r²SCAN gives an O atom (bonded to 3 In and 1 Ga; 2.86 Å from the defect) at an O vacancy holding one H (charge -1; as H on metal; the missing O was bonded to 3 Ga; nearest metals In at 1.6 Å, Zn at 1.7 Å, In at 2.6 Å, Ga at 2.7 Å and Zn at 3.9 Å) in amorphous In-Ga-Zn oxide (In:Ga:Zn = 1:2:1) (remark: such values missed their lab check; a learned potential made the glass; metals trap two of the electrons, and in HSE06 such forms are almost never as stable as charge +1; the sign means little, as η is near 1) a ¹⁷O quadrupole coupling constant (C_Q) of -2.48 MHz and a η (EFG) of 0.99.
a collision-limit estimate on r2SCAN-D4//PBE0-D3(BJ) predicts that the gas-phase reaction GaMe2F → GaMeF + Me (remark: not checked against measurements) has a log10 of an upper bound on the high-pressure rate constant in s⁻¹ at 200 °C of -13.8, a log10 of an upper bound on the high-pressure rate constant in s⁻¹ at 300 °C of -8.2 and a log10 of an upper bound on the high-pressure rate constant in s⁻¹ at 400 °C of -4.3.